DFT results

- Cu at the Σ5 (310)[001] symmetric tilt grain boundary in bcc W, substituting for W, 3.15 solute atoms per nm²: PBEsol + Landauer transport (remark: the same calculation in r2SCAN missed its lab check on pure metals' clean boundaries; may not be converged) ΔRA relative to the clean boundary 0.3 fΩ m², specific resistance (resistance × area) 1.32 fΩ m², mean electron reflectivity 55.8 %, area-normalized Landauer conductance 0.4211 ×10¹⁵ S/m²
- InGaZnO4 (indium gallium zinc oxide) (space group P2/m), manganese replacing gallium, Ga and Zn ordered in rows, charge -1, spin 5/2, about Cs symmetry, nucleus: Zn with 4 O at 1.93 to 2.01 Å, 3.33 Å from the atom with the most spin, mean of 2 alike: r²SCAN on HSE06 geometries (remark: the isotropic part lacks core polarization) a_iso(⁶⁷Zn) 1.46 MHz, axial component (A∥ − A_iso)/2 of the ⁶⁷Zn hyperfine tensor 0.13 MHz